Calculated properties

P substituting for Sc at the Σ5 (310)[001] symmetric tilt grain boundary in L12 Al3Sc, substituting for Sc 2.9 Å from the boundary plane, one solute atom per 1.06 nm² by DFT-r2SCAN (remark: not checked against measurements; the solute relaxes over 1 Å off that site) => bulk-to-segregation-site energy difference for the solute, substitutional in bulk Al3Sc as reference (negative = exothermic segregation) -1.13 eV
substitutional Cl on Al sites at the Al3Sc(111)/TiN(111) interface (N-terminated TiN), 1 solute per 0.87 nm², 1:4 surface unit cell match, twist angle 0°, TiN strain -3.4% and -3.4% by DFT-r2SCAN (remark: not checked against measurements; an idealized interface, with no sites tried inside the TiN) => solute segregation energy to the energetically preferred site from a substitutional site in bulk Al3Sc (negative if bound) -0.88 eV
Cl substituting for Sc at the coincidence interface of Al3Sc(111) with Ta-terminated WC-type TaN(0001), one solute atom per 0.87 nm², matched at 1:4 surface cells, rotated by 0°, TaN strained by -1.6% and -1.6% by RPBE (remark: not checked against measurements; an idealized interface, with no sites tried inside the TaN) => solute segregation energy to the energetically preferred site from a substitutional site in bulk Al3Sc (negative if bound) -0.72 eV
Si substituting for Sc at the coincidence interface of Al3Sc(111) with Ru(0001), one solute atom per 0.87 nm², matched at 3:13 surface cells, rotated by 16.1°, Ru strained by 2.7% and 2.7% by DFT-r2SCAN (remark: not checked against measurements; an idealized interface, with no sites tried inside the Ru; the solute relaxes over 1 Å off that site) => solute segregation energy to the energetically preferred site from a substitutional site in bulk Al3Sc (negative if bound) -1.93 eV
S substituting for Sc at the coincidence interface of Al3Sc(111) with O-terminated α-quartz SiO2(0001), substituting on the most compressed Sc site, one solute atom per 0.87 nm², matched at 3:4 surface cells, rotated by 30°, SiO2 strained by 1.7% and 1.7% by DFT-r2SCAN (remark: not checked against measurements; an idealized interface, with no sites tried inside the SiO2; the partner has distorted; a lower structure may exist; the solute relaxes over 1 Å off that site) => bulk-to-segregation-site energy difference for the solute, substitutional in bulk Al3Sc as reference (negative = exothermic segregation) -3.26 eV
substitutional S on the Al site at the Al3Sc(111)/Ti(0001) coincidence interface, one solute atom per 0.87 nm², with Ti strained -1.6% and -1.6% to fit a 1:4 surface-cell match at 0° rotation by DFT-r2SCAN (remark: not checked against measurements; an idealized interface, with no sites tried inside the Ti) => solute segregation energy to the energetically preferred site from a substitutional site in bulk Al3Sc (negative if bound) -1.40 eV